First-principles data

Crystal	Symmetry	Case	Method	Remark	Result
4H-silicon carbide	P6_3mc	(P_{Si}–N_{i}) defect complex, 4H polytype, charge +1, spin 1/2, on the quasi-cubic site of Si, about C1 symmetry, nucleus: C with 4 Si at 1.86 to 1.88 Å, 2.83 Å from the atom with the most spin, mean of 2 alike	DD-PBE0 on HSE06 geometries	-	isotropic HFCC for ¹³C 12.9 MHz; anisotropic ¹³C HFC A_aniso (A∥ = A_iso + 2A_aniso) 2.58 MHz; local spin population from Voronoi analysis 0.023 electrons
β-Si3N4	P63/m	C on N's site next to P on Si's site, charge +1, spin 1/2, on the N site with 3 Si at a mean 1.73 Å, about Cs symmetry, nucleus: C with 1 P at 1.74 Å and 2 Si at 1.84 to 1.85 Å, part of the defect and with the most spin	r2SCAN on HSE06 geometries	in a test radical the isotropic part was over 25% off the all-electron value	isotropic HFCC for ¹³C 115 MHz; anisotropic ¹³C HFC A_aniso (A∥ = A_iso + 2A_aniso) 66.2 MHz
C	Fd-3m	interstitial C, charge -1, spin 1/2, about C2v symmetry, nucleus: C with 4 C at 1.40 to 1.58 Å, 2.2 Å from the atom with the most spin, mean of 2 alike	r2SCAN on HSE06 geometries	in a test radical the isotropic part was over 25% off the all-electron value	isotropic HFCC for ¹³C 71.5 MHz; anisotropic ¹³C HFC A_aniso (A∥ = A_iso + 2A_aniso) 5.66 MHz
rutile tin dioxide	P4_2/mnm	C_{O}, charge -1, spin 1/2, about C2v symmetry, nucleus: C with 3 Sn at 2.06 to 2.08 Å, part of the defect and with the most spin	DFT-HSE06	-	isotropic HFCC for ¹³C 87.7 MHz; anisotropic ¹³C HFC A_aniso (A∥ = A_iso + 2A_aniso) 71.7 MHz; local spin population from Voronoi analysis 0.885 electrons; PAW-sphere s spin population of the atom 0.027 electrons; net p-electron spin within the atom's projector augmented-wave sphere 0.415 electrons